Q: What does ωB97M-V/SMD//B3LYP-D4 give for the intermediate in the aqueous cleavage of the Ge-Ge bond of Ge(OGeH3)(GeH3)2-GeH3 (a cluster model of germanium under its native oxide) by OH⁻ (3 further explicit waters, etchant at 1 mol/L, direct path with no adduct; at this point: with the bond broken and a new group on the center) (remark: a structure keeps a stray imaginary mode)?
A: The intrinsic atomic orbital (IAO) charge on the Ge center is 0.89 e and the IAO partial charge of the leaving germanium atom is -0.40 e.

Task: estimate the ωB97M-V/SMD//B3LYP-D4 result for the fourth transition state in the aqueous oxidation of the Ge-Si bond of Ge(OH)3-SiH3 (a cluster model of SiGe) by H2O2 with F⁻ (3 further explicit waters, etchant at 1 mol/L, its parts already together, multistep oxidation; at this point: Si-F breaks).
Answer: intrinsic atomic orbital (IAO) charge on the Ge center 0.85 e and IAO partial charge of the leaving silicon atom 1.01 e

Task: estimate the ωB97M-V/SMD//B3LYP-D4 result for the third transition state in the aqueous cleavage of the Ge-Ge bond of Ge(GeH3)(OH)2-GeH3 (a cluster model of germanium) by HF2⁻ (3 further explicit waters, etchant at 1 mol/L, associative path; at this point: H transfer).
Answer: intrinsic atomic orbital (IAO) charge on the Ge center 1.39 e and IAO partial charge of the leaving germanium atom -0.19 e

Task: estimate the ωB97M-V/SMD//B3LYP-D4 result for the second intermediate in the aqueous cleavage of the Ge-Ge bond of Ge(OGeH3)2(GeH3)-GeH3 (a cluster model of germanium under its native oxide) by HF (3 further explicit waters, etchant at 1 mol/L, associative path; at this point: with the bond broken and a new group on the center).
Answer: intrinsic atomic orbital (IAO) charge on the Ge center 1.37 e, IAO partial charge of the leaving germanium atom -0.33 e and Wiberg bond order (WBO) of the new germanium–fluorine bond 0.59

Q: What does ωB97M-V/SMD//B3LYP-D4 give for the intermediate in the aqueous cleavage of the Ge-Ge bond of Ge(OH)2-Ge on an edge of a ten-atom cage cut from germanium and capped with H, as on a (100) face (a cluster model of germanium) by water (3 further explicit waters, in pure water, direct path with no adduct; at this point: with the bond broken and a new group on the center)?
A: The intrinsic atomic orbital (IAO) charge on the Ge center is 1.33 e and the IAO partial charge of the leaving germanium atom is -0.40 e.